PbSn<sub>3</sub>Te<sub>3</sub>Se [No. 38] by r2SCAN meta-GGA (remark: doubtful: the cell and its end members may not have kept one structure) -> energy of mixing from PbSn3Te4 and PbSn3Se4 in the Cmmm structure 4.049 meV/atom